Simulation summary

| crystal | system | functional | remark | zero-phonon energy for hole capture at a centre of charge +2 [eV] | relaxation energy for hole capture in charge state +2 [eV] | avg. phonon energy (h⁺ capture at q = +2) [meV] | Huang–Rhys factor S (lower bound, hole capture, q = +2) | classical hole capture barrier from the configuration coordinate diagram (initial charge +2) [eV] | vertical emission energy for radiative hole capture by the +2 state [eV] |
|---|---|---|---|---|---|---|---|---|---|
| C-type Sc2O3 | interstitial tungsten (W_i) | HSE06 hybrid DFT | a lower state may be missing; a charge may not be stable; this method missed its lab check on levels | 3.07 | 0.84 | 73 | 11.6 | 1.47 | 2.23 |